{"formula": "wurtzite AlN with Mg on 8.33% of the cation sites and Si on 8.33% of the cation sites", "case": "(0001) film at +1% biaxial strain, one quasi-random Al40Mg4Si4N48 cell, single domain", "xc": "r²SCAN", "remark": "the same calculation in r2SCAN+rVV10 missed its lab check", "clamped-film piezoelectric coefficient d33,f along the film normal [pm/V]": 4.88}
{"formula": "wurtzite AlN co-doped with Mg (16.7% of cation sites) and Ta (8.33% of cation sites)", "case": "(0001) film, biaxial strain ε = +1%, one Al36Mg8Ta4N48 quasirandom cell, no domain walls", "xc": "r²SCAN+rVV10", "remark": "this method missed its lab check", "clamped-film piezoelectric coefficient d33,f along the film normal [pm/V]": 8.14}
{"formula": "Ga-substituted polar orthorhombic ZrO2 with Ga on 6.25% of cation sites and 1.56% of the O sites vacant to compensate it", "case": "coherently strained (111) film, +2% biaxial, disorder represented by one Zr30Ga2O63 quasirandom cell, single ferroelectric domain, 1-axis long, 3-axis parallel to the fluorite-referenced polarization", "xc": "LDA", "remark": "not checked against measurements", "clamped-film piezoelectric coefficient d33,f along the film normal [pm/V]": 3.86}
{"formula": "Mg-substituted polar orthorhombic HfO2 with Mg on 3.12% of cation sites and 1.56% of the O sites vacant to compensate it", "case": "coherently strained (001) film, +3% biaxial, disorder represented by one Hf31MgO63 quasirandom cell, single ferroelectric domain, 1-axis long, 3-axis parallel to the fluorite-referenced polarization", "xc": "PBEsol", "remark": "not checked against measurements", "clamped-film piezoelectric coefficient d33,f along the film normal [pm/V]": -7.87}
{"formula": "wurtzite AlN with Gd on 33.3% of the cation sites", "case": "(0001) film at +2% biaxial strain, one quasi-random Al32Gd16N48 cell, single domain", "xc": "LDA", "remark": "the same calculation in r2SCAN+rVV10 missed its lab check", "clamped-film piezoelectric coefficient d33,f along the film normal [pm/V]": 11.22}
{"formula": "La-substituted polar orthorhombic Hf0.5Zr0.5O2 with La on 6.25% of cation sites and 1.56% of the O sites vacant to compensate it", "case": "coherently strained (111) film, -1% biaxial, disorder represented by one Hf15Zr15La2O63 quasirandom cell, single ferroelectric domain, 1-axis long, 3-axis parallel to the fluorite-referenced polarization", "xc": "PBEsol", "remark": "not checked against measurements", "clamped-film piezoelectric coefficient d33,f along the film normal [pm/V]": -4.40}
{"formula": "polar orthorhombic (Pca21) Hf0.5Zr0.5O2 with Zn on 3.12% of the cation sites and compensating vacancies on 1.56% of the O sites", "case": "(111) film at 0% biaxial strain, one quasi-random Zr16Hf15ZnO63 cell, single domain, axis 1 the long one and 3 along the polarization as counted from fluorite", "xc": "PBEsol", "remark": "not checked against measurements", "clamped-film piezoelectric coefficient d33,f along the film normal [pm/V]": -1.90}
{"formula": "wurtzite AlN alloyed with Gd at 16.7% of the cation sites", "case": "(0001) film, biaxial strain ε = +3%, one Al40Gd8N48 quasirandom cell, no domain walls", "xc": "LDA", "remark": "the same calculation in r2SCAN+rVV10 missed its lab check", "clamped-film piezoelectric coefficient d33,f along the film normal [pm/V]": 10.21}
{"formula": "wurtzite GaN alloyed with Sc at 8.33% of the cation sites", "case": "(0001) film, biaxial strain ε = -1%, one Ga44Sc4N48 quasirandom cell, no domain walls", "xc": "r²SCAN", "remark": "the same calculation in r2SCAN+rVV10 missed its lab check", "clamped-film piezoelectric coefficient d33,f along the film normal [pm/V]": 2.04}
{"formula": "polar orthorhombic (Pca21) ZrO2 with Lu on 12.5% of the cation sites and compensating vacancies on 3.12% of the O sites", "case": "stress-free, one quasi-random Zr28Lu4O62 cell, single domain, axis 1 the long one and 3 along the polarization as counted from fluorite", "xc": "LDA", "remark": "not checked against measurements; the polar phase is strongly distorted; functionals disagree widely; the atoms moved further after the cell was relaxed, which leaves some stress", "effective thin-film piezoelectric constant d33,f, clamped in plane, along c [pm/V]": 7.18}
{"formula": "polar orthorhombic (Pca21) ZrO2 with Lu on 6.25% of the cation sites and compensating vacancies on 1.56% of the O sites", "case": "(111) film at -2% biaxial strain, one quasi-random Zr30Lu2O63 cell, single domain, axis 1 the long one and 3 along the polarization as counted from fluorite", "xc": "r²SCAN", "remark": "not checked against measurements", "clamped-film piezoelectric coefficient d33,f along the film normal [pm/V]": -3.52}
{"formula": "polar orthorhombic (space group No. 29) Hf0.5Zr0.5O2 co-substituted with Al (6.25% of cation sites) and Ge (3.12% of cation sites) plus compensating O-site vacancies (1.56% of O sites)", "case": "fully relaxed, one Zr15Hf14Al2GeO63 special quasirandom structure (SQS), single-domain, x_1 along the long axis and x_3 along P, with P referenced to fluorite", "xc": "LDA", "remark": "not checked against measurements", "effective thin-film piezoelectric constant d33,f, clamped in plane, along c [pm/V]": -3.44}
{"formula": "wurtzite AlN co-doped with Ca (16.7% of cation sites) and Ti (16.7% of cation sites)", "case": "(0001) film, biaxial strain ε = +3%, one Al32Ca8Ti8N48 quasirandom cell, no domain walls", "xc": "PBEsol", "remark": "the same calculation in r2SCAN+rVV10 missed its lab check", "clamped-film piezoelectric coefficient d33,f along the film normal [pm/V]": 15.01}
{"formula": "wurtzite AlN alloyed with Sc at 33.3% of the cation sites", "case": "(0001) film, biaxial strain ε = -3%, one Al32Sc16N48 quasirandom cell, no domain walls", "xc": "PBEsol", "remark": "not checked against measurements", "clamped-film piezoelectric coefficient d33,f along the film normal [pm/V]": 5.77}
{"formula": "Y-substituted polar orthorhombic ZrO2 with Y on 6.25% of cation sites and 1.56% of the O sites vacant to compensate it", "case": "coherently strained (111) film, 0% biaxial, disorder represented by one Zr30Y2O63 quasirandom cell, single ferroelectric domain, 1-axis long, 3-axis parallel to the fluorite-referenced polarization", "xc": "LDA", "remark": "not checked against measurements", "clamped-film piezoelectric coefficient d33,f along the film normal [pm/V]": -1.18}
{"formula": "Gd-substituted polar orthorhombic ZrO2 with Gd on 6.25% of cation sites and 1.56% of the O sites vacant to compensate it", "case": "coherently strained (001) film, -2% biaxial, disorder represented by one Zr30Gd2O63 quasirandom cell, single ferroelectric domain, 1-axis long, 3-axis parallel to the fluorite-referenced polarization", "xc": "LDA", "remark": "not checked against measurements; the polar phase is strongly distorted; functionals disagree widely", "clamped-film piezoelectric coefficient d33,f along the film normal [pm/V]": 5.17}
{"formula": "Pca2₁ ZrO2", "case": "(101) film with ε_xx = ε_yy = +2% in the film plane, monodomain, index 1 for the long axis, index 3 for the polarization direction relative to fluorite", "xc": "PBEsol", "remark": "not checked against measurements", "clamped-film piezoelectric coefficient d33,f along the film normal [pm/V]": -2.70}
{"formula": "Ba-substituted polar orthorhombic HfO2 with Ba on 3.12% of cation sites and 1.56% of the O sites vacant to compensate it", "case": "coherently strained (001) film, -1% biaxial, disorder represented by one Hf31BaO63 quasirandom cell, single ferroelectric domain, 1-axis long, 3-axis parallel to the fluorite-referenced polarization", "xc": "r²SCAN+rVV10", "remark": "not checked against measurements", "clamped-film piezoelectric coefficient d33,f along the film normal [pm/V]": -2.92}
{"formula": "polar orthorhombic ZrO2 (space group 29) with a cation-site Si fraction of 6.25%", "case": "coherently strained (001) film, -2% biaxial, disorder represented by one Zr30Si2O64 quasirandom cell, single ferroelectric domain, 1-axis long, 3-axis parallel to the fluorite-referenced polarization", "xc": "r²SCAN", "remark": "not checked against measurements; functionals disagree widely", "clamped-film piezoelectric coefficient d33,f along the film normal [pm/V]": -2.62}
{"formula": "wurtzite AlN co-doped with Mg (16.7% of cation sites) and Ti (16.7% of cation sites)", "case": "(0001) film, biaxial strain ε = +3%, one Al32Mg8Ti8N48 quasirandom cell, no domain walls", "xc": "LDA", "remark": "the same calculation in r2SCAN+rVV10 missed its lab check; functionals disagree widely", "clamped-film piezoelectric coefficient d33,f along the film normal [pm/V]": 30.73}
{"formula": "polar orthorhombic ZrO2 (space group 29) with a cation-site Ce fraction of 12.5%", "case": "coherently strained (001) film, +2% biaxial, disorder represented by one Zr28Ce4O64 quasirandom cell, single ferroelectric domain, 1-axis long, 3-axis parallel to the fluorite-referenced polarization", "xc": "r²SCAN", "remark": "not checked against measurements", "clamped-film piezoelectric coefficient d33,f along the film normal [pm/V]": -7.16}
{"formula": "wurtzite GaN alloyed with B at 16.7% of the cation sites", "case": "(0001) film, biaxial strain ε = -2%, one Ga40B8N48 quasirandom cell, no domain walls", "xc": "LDA", "remark": "the same calculation in r2SCAN+rVV10 missed its lab check", "clamped-film piezoelectric coefficient d33,f along the film normal [pm/V]": -0.48}
{"formula": "wurtzite AlN co-doped with Mg (16.7% of cation sites) and Zr (16.7% of cation sites)", "case": "(0001) film, biaxial strain ε = +1%, one Al32Mg8Zr8N48 quasirandom cell, no domain walls", "xc": "r²SCAN+rVV10", "remark": "this method missed its lab check", "clamped-film piezoelectric coefficient d33,f along the film normal [pm/V]": 12.94}
{"formula": "wurtzite GaN alloyed with Sc at 41.7% of the cation sites", "case": "(0001) film, biaxial strain ε = +1%, one Ga28Sc20N48 quasirandom cell, no domain walls", "xc": "LDA", "remark": "the same calculation in r2SCAN+rVV10 missed its lab check", "clamped-film piezoelectric coefficient d33,f along the film normal [pm/V]": 15.45}